{"formula": "Sr₂V₂Ir₄Ge₃", "sg": "#63", "xc": "PBE", "energy of formation [eV/atom]": -0.34}
{"formula": "K2Na2OI2", "sg": "I4/mmm", "xc": "PBE", "energy of formation [eV/atom]": -1.33}
{"formula": "Ge7Sn", "sg": "P3m1", "xc": "PBE", "volume [Å³/atom]": 25.4}
{"formula": "TiNb2TaC4", "sg": "P2/m", "xc": "r2SCAN+rVV10", "volume [Å³/atom]": 10.9}
{"formula": "Hf3SnS8", "sg": "I-42m", "xc": "PBEsol", "energy of formation [eV/atom]": -1.17}
{"formula": "ordered In₁.₅Ga₀.₅O₃", "sg": "#146", "case": "under biaxial strain of -2% in the (0001) plane", "xc": "PET-OMAD-S (machine-learned potential)", "volume [Å³/atom]": 11.7}
{"formula": "ordered Si₀.₅Ge₂.₅N₄", "sg": "#82", "xc": "PBEsol", "lowest optical phonon at the zone centre (negative if imaginary) [cm⁻¹]": 153.6, "mean electronic relative permittivity": 5.534, "long-wavelength refractive index (mean over directions)": 2.352, "birefringence (extraordinary less ordinary index)": -0.003}
{"formula": "lithium bromide (LiBr)", "case": "sheet, biaxial strain ε∥ = +1.6%", "xc": "PET-OMat-S (machine-learned potential)", "lowest optical phonon at the zone centre (negative if imaginary) [cm⁻¹]": 62.85}